1. Ti4Pt4GeSi3 (space group No. 160), neutral Ti vacancy (site 1 of 4), 36-atom supercell: DFT-r2SCAN avg. 1NN radial relaxation around the defect (+ outward, − inward) -0.061 Å, maximum change in position of a host atom 0.081 Å
2. Ag-Cu-Au-Sn compound AgCu3Au4Sn4 (space group No. 12): DFT-r2SCAN shortest interatomic contact 2.656 Å